DFT results

AlSb [#216], in shear on (111) along [1-10], other stresses relaxed by r²SCAN -> length of the most stretched Al–Sb bond at 17.5% shear strain 2.703 Å, length of the most stretched Al–Sb bond at 21% shear strain 2.713 Å, length of the most stretched Al–Sb bond at 24.5% shear strain 2.724 Å, length of the most stretched Al–Sb bond at 28% shear strain 2.735 Å, length of the most stretched Al–Sb bond at 31.5% shear strain 2.747 Å, length of the most stretched Al–Sb bond at 35% shear strain 2.758 Å